First-principles data

Task: estimate the DFT-r2SCAN result for V₄AuAl₃ (Immm, orthorhombic).
Answer: nearest neighbours (V–V) 2.53 Å, nearest neighbours (V–Al) 2.59 Å and nearest neighbours (Au–Al) 2.68 Å